| formula | system | method | remark | result |
|---|---|---|---|---|
| B interstitial solute at the Sigma 5 (310) symmetric tilt grain boundary with tilt axis [001] in CsCl-type NiAl | 0.78 nm² per solute atom | DFT-PBEsol | not checked against measurements | ground-state-site segregation energy from an interstitial site in bulk NiAl (negative if energetically favourable) -3.53 eV |
| F interstitial at the coincidence-lattice interface between NiAl(110) and Ru(0001) | 1 solute per 0.93 nm², 8:15 surface unit cell match, twist angle 30°, Ru strain -0.2% and -2.2% | RPBE | not checked against measurements; an idealized interface, with no sites tried inside the Ru | ground-state-site segregation energy from an interstitial site in bulk NiAl (negative if energetically favourable) -0.79 eV |
| interstitial B at the coincidence interface of NiAl(110) with two sheets of graphene | one solute per 1.04 nm² of interface, 9:20 surface-cell match, rotation angle 30°, graphene under 0.8% and -1.2% in-plane strain | r²SCAN+rVV10 | not checked against measurements; an idealized interface, with no sites tried inside the graphene | ground-state-site segregation energy from an interstitial site in bulk NiAl (negative if energetically favourable) -2.36 eV |
| interstitial O at the metastable form of the coincidence interface of NiAl(110) with N-terminated wurtzite AlN(000-1) | area per solute 0.93 nm², supercell with 8:11 surface cells, rotation angle 12.4°, in-plane strains in AlN of 3.7% and -2.7% | DFT-r2SCAN | not checked against measurements; an idealized interface, with no sites tried inside the AlN; the clean interface may be only metastable | ground-state-site segregation energy from an interstitial site in bulk NiAl (negative if energetically favourable) -2.72 eV |
| interstitial B at the coincidence interface of NiAl(110) with bcc Ta(110) | most stable interstitial site, one solute atom per 0.70 nm², matched at 2:3 surface cells, rotated by 0°, Ta strained by 0.1% and 0.1% | DFT-r2SCAN | not checked against measurements; an idealized interface, with no sites tried inside the Ta | E_seg relative to a bulk NiAl interstitial site (negative = bound) -4.14 eV |